| compound | space group | case | theory | remark | result |
|---|---|---|---|---|---|
| NaGeP | P63mc | - | PET-MAD-S 1.6 (machine-learned potential) | - | elastic constant C44 20.42 GPa; Poisson's ratio (Hill average) 0.226; longitudinal speed of sound in a polycrystal 4.971 km/s; transverse speed of sound in a polycrystal 2.957 km/s; elastic Debye temperature 351.4 K |
| As₂GaIn₄P₃ | Imm2 | +2% biaxial strain parallel to (001), zero out-of-plane strain | HSE06 | - | calculated smallest direct gap 0.774 eV; energy relative to the unstrained cell 10.53 meV/atom; mean in-plane stress, positive in tension 3.083 GPa |
| AlAuB₄ | P6/mmm | - | PBEsol | - | lowest optical phonon at the zone centre (negative if imaginary) -129.3 cm⁻¹ |
| 1T-niobium diselenide | - | [0001]–[112̄0] shear strain: +3% | r2SCAN+D3(BJ) | - | density of states within about 0.2 eV of the Fermi level 0.591 states/eV per atom; mean Fermi velocity 4.618 10⁵ m/s; energy relative to the unstrained cell 1.111 meV/atom; shear stress 0.540 GPa |
| HfSe₄W | P3̄m1 | - | r2SCAN+rVV10+SOC | - | energy of formation -0.86 eV/atom |
| CoMnNi₂ | Pmmm | (001)-plane biaxial strain: -0.75% | r2SCAN+rVV10 | - | net moment 0.00 μB/atom |
| Cu₂MnPt | P4/mmm | - | LDA | without LO-TO splitting | top optical phonon 254 cm-1 |
| AlNi₇ | I4/mmm | - | vdW-DF | doubtful: it includes the strain energy of another functional's geometry | energy of formation -0.16 eV/atom |